An O atom (in ClMoO2; bonded to Mo; accepting an H bond from N) of the adsorbed product of the step N-H* + MoO2Cl2 → N-MoO2Cl* + HCl on GaN(10-10) fully covered with Ga-NH2 and N-H groups (one NH2 per top Ga, one H per top N) (adsorbed at an areal density of 1.01/nm²) was studied in r²SCAN+rVV10 (remark: the product may have lower forms), where its O-Mo bond distance equals 1.73 Å, its H···acceptor distance of the hydrogen bond accepted from N equals 1.81 Å and its Δz above the uppermost heavy atom of the adsorbate-free surface equals 0.6 Å.
Within r²SCAN+rVV10, an O atom (in ClMoO2; bonded to Mo; accepting an H bond from O; one of 2 alike) of the adsorbed product of the step O-H* + MoO2Cl2 → O-MoO2Cl* + HCl on 4H-SiC(0001), with one OH on each top Si atom (coverage 1.02 per nm²) (remark: an idealized termination; the product may have lower forms) is found to have an O-Mo bond distance of 1.69 Å, a H···acceptor distance of the hydrogen bond accepted from O of 2.24 Å and a Δz above the uppermost heavy atom of the adsorbate-free surface of 2.3 Å.
Within r²SCAN+rVV10, an O atom (in ClMoO2; bonded to Mo, and to La of the surface; accepting an H bond from O) of the adsorbed product of the step O-H* + MoO2Cl2 → O-MoO2Cl* + HCl on (0001)-oriented hexagonal La2O3 with a hydroxylated surface carrying 10.0 OH sites per nm² (adsorbed at an areal density of 0.83/nm²) (remark: one of several forms of this termination; the surface is metastable, as it has a lower form; the product may have lower forms) is found to have an O-Mo bond distance of 1.75 Å, an O(adsorbate)-La(surface) bond distance of 2.70 Å, a H···acceptor distance of the hydrogen bond accepted from O of 2.12 Å and a Δz above the uppermost heavy atom of the adsorbate-free surface of 0.9 Å.
An O atom (in ClMoO2; bonded to Mo; accepting an H bond from O; one of 2 alike) of the adsorbed product of the step O-H* + MoO2Cl2 → O-MoO2Cl* + HCl on hydroxylated MgO(111) (13.1 bridging OH/nm²) (adsorbed at an areal density of 1.09/nm²) was studied in r²SCAN+rVV10 (remark: the product may have lower forms), where its O-Mo bond distance equals 1.70 Å, its H···acceptor distance of the hydrogen bond accepted from O equals 2.09 Å and its Δz above the uppermost heavy atom of the adsorbate-free surface equals 2.4 Å.